DFT results

With HSE06 ΔSCF on r²SCAN+rVV10 geometries, we obtain for a surface In atom (bonded to 5 O; 1.5 Å below the adsorbate-free surface's top heavy atom) beside the adsorbed product of the step O-ZnEt* + H2O → O-Zn(OH)* + C2H6 (earlier: ZnEt2 binds at O-H and loses Et as C2H6) on hydroxylated bixbyite In2O3(111) substrate with 3.4 × 10¹⁴ bridging OH groups/cm² (adsorbate coverage of 0.56 per nm²) (remark: its lab check passed, but had no case like this; its calibration, in a metal, may not carry over; the product may have lower forms) an EB(In 3d5/2) (adsorbate-free surface E_vac = 0, calibrated to one experimental line) of 448.83 eV.